First-principles data

formula; symmetry; system; functional; electronic density of states near the Fermi level (within about 0.2 eV) [states/eV per atom]
V2B3; Cmcm, No. 63; +3% uniaxial strain along [100]; DFT (LDA); 0.418